Simulation summary

Formula, Space group, Case, Method, Remark, "Vacancy–solute binding energy, positive for attraction [eV]"
HfB2, P6/mmm, "Pt migration by the vacancy mechanism, on Hf's site, paired with a vacancy of Hf", PBEsol on r²SCAN geometries, not checked against measurements; may not be converged with the cell's size, 0.46
MoC (molybdenum monocarbide), "P-6m2, No. 187", "vacancy-mediated migration of silver, replacing molybdenum, with a molybdenum-site vacancy as its partner", optB86b-vdW on r²SCAN geometries, not checked against measurements, 0.93
TiSi (titanium monosilicide), "Pnma, No. 62", "vacancy-mediated migration of palladium, substituting for Ti, with an Ti vacancy partner, cell setting b < c < a", DFT-r2SCAN, not checked against measurements, 0.47
HfN (hafnium mononitride), "Fm-3m, No. 225", "vacancy-mediated migration of osmium, replacing nitrogen, with a nitrogen-site vacancy as its partner", PBEsol on r²SCAN geometries, not checked against measurements, 0.06
Ta2N (ditantalum nitride), "P-31m, No. 162", "vacancy-mediated migration of zirconium, replacing tantalum, with a tantalum-site vacancy as its partner", optB86b-vdW on r²SCAN geometries, not checked against measurements, 0.04
TiSi2 (titanium disilicide), "Cmcm, No. 63", "vacancy-mediated migration of iron, replacing titanium, paired with a titanium vacancy, with a < c < b", PBEsol on r²SCAN geometries, not checked against measurements, 0.08
MoP (molybdenum phosphide), "P-6m2, No. 187", "vacancy-mediated migration of lithium, replacing molybdenum, with a molybdenum-site vacancy as its partner", DFT-r2SCAN, not checked against measurements; a structure wasn't relaxed in its final electronic state, 0.13
RuTi, Pm-3m, "Ni migration by the vacancy mechanism, on Ru's site, paired with a vacancy of Ru", DFT-r2SCAN, not checked against measurements, 0.04
Ta2C (tantalum hemicarbide), "P-3m1, No. 164", "vacancy-mediated migration of germanium, replacing tantalum, with a tantalum-site vacancy as its partner", DFT-r2SCAN, not checked against measurements, 1.66
NbSi2, P6222, "Cd migration by the vacancy mechanism, on Si's site, paired with a vacancy of Si", optB86b-vdW on r²SCAN geometries, not checked against measurements, 0.20
RhAl (rhodium aluminide), "Pm-3m, No. 221", "vacancy-mediated migration of tungsten, replacing aluminum, with an aluminum-site vacancy as its partner", PBEsol on r²SCAN geometries, not checked against measurements, 0.31
NiSi2 (nickel disilicide), "Fm-3m, No. 225", "vacancy-mediated migration of aluminum, replacing silicon, with a silicon-site vacancy as its partner", DFT-r2SCAN, not checked against measurements, -0.07
NbC (niobium(IV) carbide), "Fm-3m, No. 225", "vacancy-mediated migration of vanadium, replacing niobium, with a niobium-site vacancy as its partner", PBEsol on r²SCAN geometries, not checked against measurements; the ideal crystal is unstable in this method, 0.04
CoSi2 (cobalt disilicide), "Fm-3m, No. 225", "vacancy-mediated migration of scandium, starting from Sc_Co + V_Co, lowest-energy pair with Sc moved to the Si site", PBEsol on r²SCAN geometries, not checked against measurements; the host rearranges differently round the pair and the lone vacancy, 1.48
ZrB2, P6/mmm, "Si migration by the vacancy mechanism, on Zr's site, paired with a vacancy of Zr", optB86b-vdW on r²SCAN geometries, not checked against measurements; may not be converged with the cell's size, 1.03
VN (vanadium mononitride), "P-6m2, No. 187", "vacancy-mediated migration of nickel, replacing nitrogen, with a nitrogen-site vacancy as its partner", DFT-r2SCAN, not checked against measurements, 0.95